alpha-Al$_{2}$O$_{3}$, nitrogen atom occupying an oxygen lattice site (N$_\text{O}$), q = +5, N relaxed off-site to a vacancy–interstitial-like geometry, no electron–phonon scattering, isotropic average by r²SCAN + T-matrix and Boltzmann transport (remark: this method missed its lab check on dopants that give free carriers; the defect's scattering is probably a little low) => lattice thermal conductivity κ$_{L}$ (300 K, 1e17 defects/cm³) 39.5 W/mK, lattice thermal conductivity κ$_{L}$ (300 K, 1e18 defects/cm³) 39.2 W/mK, phononic thermal conductivity at 300 K with 1 × 10¹⁹ defects per cubic centimetre 36.7 W/mK, lattice thermal conductivity at 300 K for a defect concentration of 1 × 10²⁰ cm⁻³ 25.4 W/mK, lattice part of the thermal conductivity at 300 K with 1 × 10²¹ defects per cm³ 11.9 W/mK
amorphous Si$_{3}$N$_{4}$ surface with 4.3 NH$_{2}$ nm⁻² and 4.3 NH nm⁻², dicarbonyl(cyclopentadienyl)(ethyl)ruthenium adsorbed on a full inhibitor layer of acetylacetone (enol) (bound by Hacac + NH2* → C5H7O2* + NH3; 3.4 per nm²), less one molecule per cell,, supercell area 1.16 nm², p$_{gas}$ = 10 Pa by transition-state theory on optB88-vdW//r²SCAN+rVV10 (remark: not checked against measurements; one patch of a glass that a learned potential made; the slab has a lower form; with estimated vibrations) => log10(θ) at adsorption-desorption equilibrium for the intact molecule, 250 °C, reactions ignored -3.9
adsorbate-free Rh (111) facet, Si atom (in C6H18N3Si; bonded to 3 N, and to 2 Rh of the surface) of reacted SiH(NMe2)3 (split into C6H18N3Si (on Rh) and H (on Rh)), adsorbed at an areal density of 1.01/nm² by RPBE ΔSCF on r²SCAN+rVV10 geometries (remark: its lab check passed, but had no case like this; other products may be lower) => Si 2p3/2 XPS peak position on a Fermi-referenced binding-energy scale calibrated with one measured line 100.77 eV
gaseous SiMe3(NiPr2), name: (diisopropylamino)trimethylsilane by ωB97M-V without VV10//ωB97X-D3(BJ) (remark: not checked against measurements) => isotropic static electronic polarizability 21.5 Å^3